Calculated properties

| crystal | space group | functional | electron band mass [m0] |
|---|---|---|---|
| Pt1 S8 Sn1 Ti2 | P3m1, No. 156 | GLLB-SC | 0.97 |
| MgNa2SiSe4 | I-42m | DFT-PBEsol | 0.24 |